Calculated properties

According to r²SCAN+rVV10, K2CaHgSb2 [Ibam, orthorhombic] has a calculated minimum vertical band gap in the presence of SOC of 0.57 eV.
At the r²SCAN+rVV10 level, TaS2Br2 [P-1] shows a calculated minimum vertical band gap in the presence of SOC of 1.72 eV.
According to r²SCAN, AuAlS2 [C2] has a calculated minimum vertical band gap in the presence of SOC of 2.06 eV.
According to r²SCAN+rVV10, Cs3AgHg2Cl8 [P-3m1] has a calculated minimum vertical band gap in the presence of SOC of 1.78 eV.
According to r²SCAN, Na3PtIn3O8 [R-3m] has a calculated minimum vertical band gap in the presence of SOC of 2.30 eV.
At the r²SCAN level, ThV4O12 [I41/acd, tetragonal] shows a calculated minimum vertical band gap in the presence of SOC of 3.13 eV.
According to r²SCAN, MgPo(BO3)2 [R-3, rhombohedral] has a calculated minimum vertical band gap in the presence of SOC of 3.20 eV.
At the r²SCAN+rVV10 level, CsThS3 [C2/m] shows a calculated minimum vertical band gap in the presence of SOC of 1.91 eV.
At the r²SCAN+rVV10 level, NaLiIn2Te4 [I-4, tetragonal] shows a calculated minimum vertical band gap in the presence of SOC of 1.62 eV.
At the r²SCAN+rVV10 level, Cs2Sb4S7 [P21/c, monoclinic] shows a calculated minimum vertical band gap in the presence of SOC of 1.79 eV.
At the r²SCAN level, Rb5InPb8 [R-3m, rhombohedral] shows a calculated minimum vertical band gap in the presence of SOC of 0.38 eV.
According to r²SCAN+rVV10, RhTe2Br [C2/m, monoclinic] has a calculated minimum vertical band gap in the presence of SOC of 0.80 eV.